First-principles data

According to OFR2, VNiGe [P-6m2] has a density of states within about 0.4 eV of the Fermi level of 1.044 states/eV per atom.
According to MS-B86bl, TaTi [P4/nmm] ((2,2) superlattice) has a density of states within about 0.4 eV of the Fermi level of 1.630 states/eV per atom.
According to WC, ZrTaSiGe$_3$ [Pmm2] ((1,1) superlattice) has a density of states within about 0.4 eV of the Fermi level of 0.541 states/eV per atom.
At the DFT (LDA) level, Ti$_2$Co$_4$IrPt [P4/mmm] ((1,1) superlattice) shows a density of states within about 0.4 eV of the Fermi level of 1.059 states/eV per atom.